{"formula": "Ag2CdGeTe2Se2", "sg": "No. 5", "case": "(100)-plane biaxial strain: -1.5%", "xc": "evGW0@r2SCAN", "calculated Eg (direct) [eV]": 0.615}
{"formula": "GaAl5N6", "sg": "P31m", "xc": "LAK", "calculated Eg (direct) [eV]": 4.907}
{"formula": "Pb2HgSn2S5", "sg": "No. 166", "xc": "HSE", "calculated Eg (direct) [eV]": 0.709}
{"formula": "In3Al2N5", "sg": "No. 119", "xc": "AM05", "calculated Eg (direct) [eV]": 0.445, "expt.": "Al0.40In0.60N (alloy, P63mc): optical gap 2.3 eV (film, 298 K, apparent gap, high residual carrier concentration, optical transmittance)"}